Simulation summary

## Hf3Si, slab model of the (100) surface, about 11 Å thick
HSE results
workfunction: 3.6 eV

## Sc6SiSe5, slab model of the (010) surface, about 12 Å thick ({110} on the underlying cubic axes)
LDA results
workfunction: 3.3 eV

## Y3Ag2Al [P-3m1], (10-10) surface, 13.1 Å film
rev-vdW-DF2 results
workfunction: 3.3 eV

## MnFeCoNi(1 0 0) slab [I-4m2], 3.5 Å film
HSE results
workfunction: 4.2 eV

## PtNiZn3(0 0 1) slab [C2/c], 8.6 Å film
vdW-DF-cx results
workfunction: 4.4 eV

## BaRh2Sn(10-10) slab [P63/mmc], 11.8 Å film
vdW-DF3-opt2 results
workfunction: 3.5 eV

## Zr3VS8 [R-3m], freestanding sheet, 1 layer
LDA results
workfunction: 6.2 eV

## NbRhAl2(1 1 0) slab [P4/mmm], 6.2 Å film
r²SCAN+D3(BJ)-ATM results
workfunction: 4.4 eV

## Pt2AuSn4, slab model of the (0001) surface, about 9 Å thick (on the ordered crystal's own axes), with Ge for the outermost Sn
HSE results
workfunction: 4.5 eV

## BaNiSnGe2(1 0 0) slab [I4mm], 9.1 Å film
HSE results
workfunction: 3.5 eV

## AuAg4, slab model of the (110) surface, about 9 Å thick ({210} on the underlying cubic axes), with Pd for the outermost Ag
r²SCAN results
workfunction: 4.4 eV

## Sc4ZrN4(1 0 1) slab [I4/m], 11.4 Å film
HSE results
workfunction: 2.9 eV